First-principles data

1. a-InGaZnO₄ (6.9 OH/nm²), surface Ga atom (bonded to 5 O; 4.4 Å below the adsorbate-free surface's top heavy atom) beside reacted GaCl3 (split into Cl2Ga (on O) and Cl (on Zn)), 0.86 nm⁻² coverage: PBEsol ΔSCF on r²SCAN+rVV10 geometries (remark: its lab check passed, but had no case like this; one small patch, and a learned potential made the glass; the surface is metastable, as it has a lower form; other products may be lower) Ga 2p3/2 binding energy shift relative to the substrate peak 0.19 eV